{"formula": "gas-phase conversion of GeCl₃OH to GeCl₂(OH)₂ via protonolysis by H₂O with release of HCl", "xc": "ωB97M-V//ωB97X-D3(BJ)", "298 K reaction enthalpy [kJ/mol]": 23.0, "ΔG_rxn (100 °C, 1 bar) [kJ/mol]": 23.8, "ΔG_rxn (200 °C, 1 bar) [kJ/mol]": 23.9, "ΔG_rxn (300 °C, 1 bar) [kJ/mol]": 23.8, "ΔG_rxn (400 °C, 1 bar) [kJ/mol]": 23.6}
{"formula": "protonolysis channel of the gas-phase TaBr₅ + (CH₃)₂NNH₂ reaction leading to Ta(CH₃N(CH₃)NH)Br₄ + HBr", "xc": "PW6B95-D3(BJ)//ωB97X-D3(BJ)", "remark": "the same calculation in ωB97M-V missed its lab check on transition metals' reaction enthalpies", "298 K reaction enthalpy [kJ/mol]": -29.0}
{"formula": "gas-phase conversion of SiBr₄ to SiBr₃OC(CH₃)(O) via protonolysis by CH₃C(O)OH with release of HBr", "xc": "CCSD(T)//ωB97X-D3(BJ)", "298 K reaction enthalpy [kJ/mol]": -10.5}
{"formula": "exchange reaction Al(CH₃)₂Cl(g) + SiCl(CH₃)₃(g) → Al(CH₃)Cl₂(g) + Si(CH₃)₄(g)", "xc": "PBE0-D3(BJ)//ωB97X-D3(BJ)", "remark": "not checked against measurements", "298 K reaction enthalpy [kJ/mol]": -42.0}